Calculated properties

HSE06-D3(BJ)//r2SCAN+rVV10 with a CCSD(T) cluster correction predicts that the reaction O-H* + SiH3(NiPr2) → O-SiH3* + HNiPr2 (first ligand exchange) on dried amorphous SiO2, with strained, exposed Si and 1.4 free OH per nm² (periodic cell with a 1.45 nm² cross section) (remark: not checked against measurements; one patch of a glass that a learned potential made) has a reaction energy (from the separated reactants to the separated products) of -0.90 eV, a reaction energy (from the separated reactants to the adsorbed products, before desorption) of -1.60 eV and a desorption energy of the gaseous product of 0.70 eV.
r2SCAN+rVV10 predicts that the band of the antisymmetric deformation of CH3 bonded to Si (mixed with the umbrella of CH3 bonded to N; 4 modes per cell) at the reacting site after the step SiMe2(NMe2)2 → SiMe2(NMe2)* + NMe2* on clean monoclinic HfO₂(1̄11) surface (lateral cell size 1.3 nm²) (remark: such values missed their lab check in r2SCAN+rVV10; the product may have lower forms) has a harmonic wavenumber of the band's lowest mode of 1427 cm-1 and a harmonic wavenumber of the band's highest mode of 1445 cm-1.